DFT results

According to r2SCAN+rVV10, a free-standing (-111) film of 6 cation layers cut from monoclinic (P21/c) Hf0.5Zr0.5O2 (Hf and Zr in alternate planes, bare, doped with 2 Ga for Hf and 1 O vacancy per 44 Å² cell, dopants in the second cation layer) (remark: this method missed its lab check; includes a move of the O vacancy to the surface) has a segregation energy from the film's middle (negative if favorable) of -0.321 eV per Ga.